Computed values

PBEsol ΔSCF on r2SCAN+rVV10 geometries gives a surface Mo atom (bonded to O and 10 Mo, and to F of the adsorbate; 1.1 Å below the adsorbate-free surface's top heavy atom; one of 3 alike) beside intact adsorbed hexafluorobutadiene on Mo(110)-(2×1) with 0.5 ML of O in threefold hollow sites (θ = 0.89 nm⁻²) (remark: its lab check passed, but had no case like this; a bond of the surface opens) a core-level Mo 3d5/2 binding energy (from the Fermi level, calibrated to one measured line) of 228.11 eV and a core-level Mo 3d5/2 binding-energy shift (relative to the substrate's own line) of 0.21 eV.
DFT-r2SCAN gives the Ag solute–vacancy exchange jump into a neighboring Rh site of Rh (rhodium metal) (Fm3̄m) (jump vector (0, 0.5, 0.5) in fractional coordinates, jump length 2.69 Å) (remark: not checked against measurements) an energy barrier of 0.94 eV.
DFT-HSE06 gives B interstitial inside the layer of free-standing monolayer 2H-WSe₂ (remark: the same atoms are lower as another defect; not checked against measurements) a formation energy when neutral (from α-B) of 3.00 eV.
r2SCAN+rVV10 gives tetragonal (P42/nmc) HfO2 with Gd on 6.25% of the cation sites and compensating vacancies on 1.56% of the O sites (clamped to the polar phase's (111) plane at -2% biaxial strain, in its own lowest orientation, one quasi-random Hf30Gd2O63 cell) (remark: the tetragonal cell is distorted, and is tetragonal only on average) a mean Bader charge of Gd of 2.21 e, a mean Bader charge of Hf of 2.73 e and a mean Bader charge of O of -1.37 e.
HSE06 ΔSCF on r2SCAN+rVV10 geometries predicts that a surface O atom (bonded to H and In, and to Hf of the adsorbate; 0.8 Å above the adsorbate-free surface's top heavy atom) beside the adsorbed product of the step O-H* + Hf(NMe2)4 → O-Hf(NMe2)3* + HNMe2 on bixbyite-phase In₂O₃(111) after hydroxylation, with 3.4 OH/nm² in bridging positions (θ = 0.56 nm⁻²) (remark: its lab check passed, but had no case like this; the product may have lower forms) has a core-level O 1s binding energy (from the vacuum level of the adsorbate-free surface, calibrated to one measured line) of 535.66 eV and a core-level O 1s binding-energy shift (relative to the substrate's own line) of 1.84 eV.
DFT-r2SCAN predicts that Cl substituting for Al at the coincidence interface of RuAl(110) with Si-terminated 3C-SiC(111) (substituting for Al 0.7 Å from the interface plane, one solute atom per 1.64 nm², matched at 13:20 surface cells, rotated by 16.1°, SiC strained by 0.8% and -1.3%) (remark: not checked against measurements; an idealized interface, with no sites tried inside the SiC; the host has moments that may be an artifact) has a segregation energy from a substitutional site in bulk RuAl (negative if bound) of -1.63 eV.
B2GP-PLYP-D3(BJ)//ωB97X-D3(BJ) gives the gas-phase dissociative ionization e⁻ + Rh(NH2)(chd) → Rh(NH2) + chd⁺ + 2 e⁻ (chd: 1,3-cyclohexadiene) (remark: not checked against measurements) a thermochemical threshold energy at 0 K of 11.45 eV.
optB88-vdW//rev-vdW-DF2 predicts that the surface reaction SiH₂Cl_ads → SiH₂_ads + Cl_ads on single-crystal W(110) (remark: not checked against measurements) has a reaction energy (each species adsorbed separately) of -0.78 eV.
PBE0-D3(BJ)//ωB97X-D3(BJ) gives the gas-phase dissociative ionization e⁻ + GeH3Et → GeH3 + C2H5⁺ + 2 e⁻ (remark: not checked against measurements) a thermochemical threshold energy at 0 K of 11.22 eV.
HSE06 ΔSCF on r2SCAN+rVV10 geometries predicts that a surface Hf atom (bonded to 6 O and H; 1.9 Å below the adsorbate-free surface's top heavy atom; one of 2 alike) beside reacted B2H6 (rearranged) on monoclinic HfO₂(1̄11) hydroxylated to 2.3 bridged and 2.3 terminal OH groups/nm² (θ = 0.76 nm⁻²) (remark: its lab check passed, but had no case like this; its calibration, in a metal, may not carry over; other products may be lower; less sure for a transition metal in a compound) has a core-level Hf 4f7/2 binding energy (from the vacuum level of the adsorbate-free surface, calibrated to one measured line) of 21.40 eV.
LAK on r2SCAN geometries gives a Ga atom (neighbours O at 1.85, 1.87 and 1.88 Å; nearest metal In at 3.25 Å; 1.88 Å from the defect) with the most spin in its sphere at an O vacancy (charge +1; the missing O was bonded to 2 In and 1 Ga; nearest metals Ga at 1.9 Å, In at 2.2 Å, In at 2.6 Å, In at 3.5 Å and In at 3.7 Å) in amorphous indium gallium zinc oxide with an atomic ratio of In:Ga:Zn = 3:1:1 (remark: a learned potential made the glass; it may ionize in a larger cell; this form is never the stable one in HSE06) a net s spin on the atom (in its PAW sphere) of 0.124 electrons, a net p spin on the atom (in its PAW sphere) of 0.081 electrons and a net d spin on the atom (in its PAW sphere) of 0.002 electrons.
r2SCAN+rVV10 gives the reaction H2S(g) → S(surface) + H2(g) on initially bare Al(110), after adsorbing 1.1 S per nm² (0.90 nm² cell) (remark: this method missed its lab check) a mean reaction energy (from zero up to this coverage) of -1.82 eV.
r2SCAN+rVV10 predicts that polar orthorhombic (Pca21) HfO2 with In on 6.25% of the cation sites and compensating vacancies on 1.56% of the O sites (stress-free, one quasi-random Hf30In2O63 cell, uniform polarization reversal with the polar and spacer layers swapping roles) has a mean travel of the anions relative to the cations of 0.545 Å and an effective charge of an anion over its travel of -1.94 e.
r2SCAN+rVV10 gives an isolated Co adatom on Cu(100) whose top layer contains Sn at a fraction of 1/4 (remark: not checked against measurements; the adatom is metastable, as it's lower once it enters or rearranges the surface; the added element's arrangement is assumed) a hopping diffusion barrier in the easiest direction of 0.560 eV and a barrier for exchange with a surface atom of 0.428 eV.
PBEsol on r2SCAN+rVV10 geometries predicts that a free-standing rock-salt (Fm-3m) MgO(100) slab with 8 cation layers (2×2 lateral supercell (A = 35 Å²), top and bottom surfaces each carrying 1 NH₃) (remark: not checked against measurements) has a surface energy (mean of both faces, relative to the crystal and free NH3 at 0 K) of 0.78 J/m2, an energy relative to the bulk rock salt (Fm-3m) phase and free NH3 at 0 K of 106.5 meV per cation and an energy change from the bare film (per NH3 taken up, negative if favorable) of -0.485 eV.
transition-state theory on r2SCAN+rVV10 predicts that the reaction MoF6 → MoF4* + F* + F* (in which further bonds part too) on pristine (100) surface of TiC (1.21 nm² surface unit cell, gas-phase pressure of 10 Pa) (remark: this method missed its lab check on sticking probabilities; a lower path may exist; other bonds change too; the saddle covers only part of the step; the saddle may be that of another motion) has a log10 of the net rate per site in s⁻¹, ignoring competing reactions (150 °C) of 4.2, a log10 of the net rate per site in s⁻¹, ignoring competing reactions (250 °C) of 4.2, a log10 of the net rate per site in s⁻¹, ignoring competing reactions (350 °C) of 4.2 and a log10 of the net rate per site in s⁻¹, ignoring competing reactions (450 °C) of 4.1.
DFT-r2SCAN predicts that an O atom (bonded to 2 In and 1 Ga; 3.85 Å from the defect) at interstitial H (charge -1; as H on metal; nearest metals Zn at 1.7 Å, In at 1.8 Å, Ga at 3.0 Å, Zn at 3.0 Å and Ga at 3.5 Å) in amorphous phase of InGaZnO₄ (270 K/ps quench) (remark: such values missed their lab check; a learned potential made the glass; usually not the lowest form at this charge) has a quadrupole coupling C_Q of ¹⁷O of 5.47 MHz and a field-gradient asymmetry η of 0.29.
rev-vdW-DF2 gives subsurface interstitial Cl under the Si-terminated CoSi2(111) surface (2.0 Cl atoms/nm², most stable site up to 2.58 Å deep) (remark: this method missed its lab check on pure metals; the thin clean slab is slightly more stable with its upper planes slid; metastable, as a structure with a displaced host atom lies over 1 eV lower) an absorption energy (Cl taken from gaseous HCl minus ½ H2, negative if exothermic) of 5.11 eV and an energy relative to Cl on the surface of 6.06 eV.
DFT-r2SCAN predicts that amorphous Cu₅₀Ta₅₀ with one added Ag atom (relaxation started from the biggest holes in the network, averaged over sites) (remark: a learned potential made the glass) has a Bader charge of Ag (at the easiest hop's saddle) of -0.58 e, a Bader volume of Ag (at the easiest hop's saddle) of 17.6 Å³, a magnetic moment of Ag (at the easiest hop's saddle) of 0.0 μB and a distance from Ag to its nearest atom (at the easiest hop's saddle) of 2.43 Å.
optB88-vdW//r2SCAN+rVV10 gives the reaction MoCl4* + H2 → MoHCl3* + HCl on Cu2O(100) with 5.6 bridging OH per nm² (a model of copper's native oxide), carrying the product of O-H* + MoCl5 → O-MoCl4* + HCl (A = 1.43 nm² per cell) (remark: not checked against measurements) a reaction energy (from the separated reactants to the adsorbed products) of 1.07 eV, a reaction energy (from the separated reactants to the separated products) of 1.37 eV and a desorption energy of the gaseous product of 0.30 eV.
LC-ωPBE-D3(BJ)/SMD//B3LYP-D4 gives the aqueous cleavage of the Hf-N bond of Hf(NH2)3-NHHf(NH2)3 (a cluster model of a nitrogen-rich nitride of Hf) by OH⁻ (hydrolysis reaction, 3 additional explicit waters, etchant concentration 1 mol/L) (remark: this method missed its lab check; the metal has fewer neighbors than in many solids, so may react far more easily than its film; the metal may hold too few waters; ωB97M-V's barriers on metals are below measured ones; forms with a further bridge, which can be much lower, were left out) a Gibbs energy barrier at 25 °C (largest rise from the reactants or any minimum reached first) of 54.5 kJ/mol and a log10 of the Eyring rate per bond in s⁻¹ (25 °C, 1 mol/L of etchant) of 3.2.
r2SCAN+rVV10 gives substitutional Ba on the Mo site in freestanding 2H-MoS₂ monolayer (remark: the same atoms are lower as another defect; such values missed their lab check) a transition level above valence band (+1/0) of 0.09 eV, a transition level below conduction band (+1/0) of 1.67 eV, a transition level relative to the vacuum level (+1/0) of -6.07 eV, a transition level above valence band (0/-1) of 1.05 eV, a transition level below conduction band (0/-1) of 0.71 eV and a transition level relative to the vacuum level (0/-1) of -5.11 eV.
r2SCAN+rVV10 gives the reaction MoO2Cl2 → MoO2Cl* + Cl* at a full inhibitor layer of butyltrihydroxysilane (bound by Si(nBu)(OH)3 → SiC4H11O3* + ½ H2; 5.6 per nm²) on pristine (100) surface of TiN (A = 1.78 nm² per cell) (remark: not checked against measurements; from a constrained structure, not a true saddle; its electronic state is in doubt) a transition-state energy (relative to the separated reactants) of 5.08 eV, an activation barrier (from the adsorbed state) of 5.47 eV and a shift of the transition-state energy by the inhibitor (inhibited less uninhibited surface, each at its best site) of 9.03 eV.
RPBE//r2SCAN+rVV10 predicts that the etch step (*Si)2(*SiCl)GeCl + Cl(g) → Ge-Cl-Si, with the radical bridging the two atoms whose bond has parted (Cl• breaking the Ge-Si dimer bond, from the Ge side) on Si₀.₅Ge₀.₅(100)-(2×1) slab with every dimer atom bonded to a single Cl (four-coordinate germanium site, initial bond distances 2.16 Å to chlorine and 2.40, 2.41 and 2.46 Å to silicon, 1.22 nm² cell) (remark: not checked against measurements; its electronic state is in doubt; one random arrangement of the alloy; other bonds change too; without the halogen atom's spin-orbit coupling) has a reaction energy (from the separated reactants to the product) of -0.63 eV.
B3LYP-D4/C-PCM predicts that the first transition state in the aqueous oxidation of the Si-Si bond of Si(AsH2)(SiH3)(OH)-SiH3 (a cluster model of silicon with arsenic) by HO2⁻ (3 further explicit waters, etchant at 1 mol/L, multistep oxidation; at this point: Si-O forms) has a Si-Si distance (bond to the leaving group) of 2.341 Å, a magnitude of the imaginary frequency of 73 cm-1, a Si-O distance (forming bond) of 2.423 Å and an angle between the forming bond and the bond to the leaving group of 77 degrees.
LAK on r2SCAN geometries predicts that an O atom (bonded to 2 In and 1 Zn; 2.79 Å from the defect) at an O vacancy holding one H (charge -1; as H on metal; the missing O was bonded to 1 In, 1 Ga and 1 Zn; nearest metals Ga at 1.9 Å, Zn at 1.9 Å, In at 2.2 Å, In at 3.5 Å and Ga at 3.5 Å) in amorphous In-Ga-Zn oxide (In:Ga:Zn = 2:1:2) (remark: such values missed their lab check; a learned potential made the glass; it may ionize in a larger cell; metals trap two of the electrons, and in HSE06 such forms are almost never as stable as charge +1) has a quadrupole coupling C_Q of ¹⁷O of 4.52 MHz.
DFT-r2SCAN predicts that a substitutional O atom (O_Ge) in Ge (germanium) (μ_tot(q = 0) = 0 μB, μ_tot(q = -1) = 1 μB) (remark: it has rearranged away from the named sites; depends on the cell's size; this method missed its lab check) has a transition level above valence band (0/-1) of 0.15 eV and a transition level below conduction band (0/-1) of 0.30 eV. When Ge (Fd-3m) is measured, the defect level above the valence band is 0.3 eV (for O, acceptor (0/-), substitutional).
DFT-r2SCAN predicts that H at an interstitial site (Hᵢ) in beta-gallium(III) oxide (C2/m) (net charge +1 e) has an on-site force constant of H (softest direction) of 6.9 eV/Å², an on-site force constant of H (intermediate direction) of 7.2 eV/Å² and an on-site force constant of H (stiffest direction) of 11.0 eV/Å².
harmonic transition-state theory on rev-vdW-DF2 predicts that the reaction Ti(N(CH3)2)2(Cp)* → Ti(N(CH3)2)2* + (Cp)* on Si-terminated C54-TiSi2(111) (remark: this method missed its lab check on barriers; the surface itself rearranges; the barrier may be too low, as DFT didn't follow the whole path; DFT didn't follow the whole path) has a log10 of the backward rate constant in s⁻¹ (300 °C, per site at unit coverages) of 5.3.
HSE06 ΔSCF gives a Zn atom (bonded to 5 O at 1.90 to 2.16 Å; 6.9 Å into the amorphous In3GaZn2O8 from the interface) in a stack of a-HfO₂/a-In₃GaZn₂O₈ stack (remark: atoms' shifts narrowly missed their lab check; one small model of the interface) a core-level Zn 2p binding-energy shift (relative to the mean line inside the amorphous In3GaZn2O8) of -0.19 eV.
PBEsol + Boltzmann transport with a constant relaxation time gives Ta3B4 (Immm) (r2SCAN structure, axes a < b < c) (remark: the same calculation in r2SCAN missed its lab check on Hall coefficients for a constant mean free path; a component's sign depends on the scattering that is assumed) an ordinary weak-field Hall coefficient at 295 K (negative if electron-like) (field along a) of -3.15 ×10⁻¹⁰ m³/C, an ordinary weak-field Hall coefficient at 295 K (negative if electron-like) (field along b) of -0.365 ×10⁻¹⁰ m³/C, an ordinary weak-field Hall coefficient at 295 K (negative if electron-like) (field along c) of -1.44 ×10⁻¹⁰ m³/C and an ordinary weak-field Hall coefficient at 295 K (negative if electron-like) (averaged over directions) of -1.65 ×10⁻¹⁰ m³/C.
r2SCAN+rVV10 predicts that a Cl atom (bonded to W) of intact adsorbed WOCl4 on bare NiSi(010), in the setting Pnma, whose b is the shortest axis (coverage 0.89 per nm²) (remark: the thin slab distorts; the surface is metastable, as it has a lower form; at best metastable, as a reacted form is lower) has a bond length Cl-W of 2.31 Å and a height above the adsorbate-free surface's top heavy atom of 4.3 Å.